According to vdW-DF-cx, a ScHfIrCu(110) slab in #216 (6.8-Å-thick slab) has a density of states within about 0.2 eV of the Fermi level of 0.629 states/eV per atom.

According to PET-OMat-S (machine-learned potential), MgWRh$_{2}$ in #123 has a volume of 15.1 Å³/atom.

At the GGA-PBEsol level, a neutral Ti vacancy defect (Vac$_\text{Ti}$) (next to 2 C and 4 N) in HfTi$_{3}$C$_{2}$N$_{2}$ in #47 (32-atom supercell) shows a density of states within about 0.4 eV of the Fermi level of 0.249 states/eV per atom.

At the HSE06 hybrid DFT level, neutral antisite Ga on the In sublattice (Ga$_\text{In}$) in In$_{2}$Ga$_{6}$As$_{3}$Sb$_{5}$ in #42 (32-atom supercell) shows a computed widest gap near the Fermi level of 0.416 eV and a computed gap between filled and empty levels of 0.416 eV.

According to DFT-LDA, Sb incorporated on the Si sublattice (Sb$_\text{Si}$) in Hf$_{3}$Si$_{2}$ in #127 (1/12 substitution) has a density of states within about 0.4 eV of the Fermi level of 0.660 states/eV per atom.

At the HSE06 hybrid DFT level, the (11-20) surface of Ca2Au2AsSb in P3m1 (6.8 Å film) shows a computed band gap of 1.71 eV.

At the HSE06 hybrid DFT level, TiVO$_{4}$ in #19 (remark: doubtful: it includes the strain energy of another functional's geometry) shows an energy of mixing from TiO2 and VO2 in the Pbca structure of 8.049 meV/atom.

At the MACE-MPA-0+D3(BJ) (machine-learned potential) level, Au incorporated on the Mg sublattice (Au$_\text{Mg}$) in CaMgS$_{2}$O$_{8}$ in #164 (1/6 substitution) shows a substitution energy of 7.74 eV.